[HSE] AlFeCuSe4 (space group P4122, #91): theoretical band-gap energy = 0.00 eV
[r2SCAN+rVV10] InTe2Se (space group P21/m, #11): Im ε_inter at ħω = 3 eV = 5.7, Im ε_inter at ħω = 5 eV = 5.3